1. ordered Ba0.5Sr0.5Te0.5Se0.5 [R3m]: r2SCAN+rVV10 magnetic moment per atom 0.00 μB per atom
2. CuFeS2 [Pmc21]: DFT-HSE06 calculated band gap Eg 1.48 eV [measured: CuFeS2 (chalcopyrite, I-42d): band gap = 0.53 eV (298 K)]
3. CsTi7Bi3 [P-3m1]: r2SCAN+rVV10 shear modulus μ 18 GPa, Young's modulus E 49 GPa
4. BOTi3 [P21/c]: DFT-r2SCAN volumetric mass density 4.93 g/cm3, E_hull (compound itself excluded from the hull) 11 meV atom⁻¹, cohesion energy 6.17 eV atom⁻¹, density of states at the Fermi level 0.54 per eV per atom